DFT (r2SCAN) predicts that SmAuCd [P-62m] has a volume of 23 Å³ per atom.

DFT (r2SCAN) predicts that cubic zirconium monogermanide (ZrGe) [Fm-3m] has a volume of 20 Å³ per atom.

r2SCAN+rVV10 gives monoclinic AuBiMo2O8 [C2/m] a density of 7.58 g/cm³, an energy above competing phases of 58 meV/atom and a cohesive energy of 5.11 eV/atom.

hybrid DFT (HSE06) predicts that monoclinic KMgSbTe3 [P2_1/m] has a calculated least direct gap of 1.78 eV.

DFT (r2SCAN) gives NdSc3Zr4O14 [R-3m] a formation energy of -3.6 eV per atom.

an optimally tuned hybrid (PBE-based, with a spin-orbit correction) predicts that wolframite-type scandium tantalate [P2/c] has a calculated excess of the least direct gap over the band gap, by the optimally tuned hybrid of 0.00 eV.

DFT (r2SCAN) predicts that V6Si5 [Ibam] has a net magnetic moment of 0.1 μB per atom.

DFT (r2SCAN) gives the (0001) surface of SrBi2O6 [P-31m] an adsorption energy of H2O on a metal or metalloid ion of -1.07 eV, an adsorption energy of CO on a metal or metalloid ion of -0.35 eV and an adsorption energy of CO on a metal or metalloid ion less that of H2O of 0.73 eV.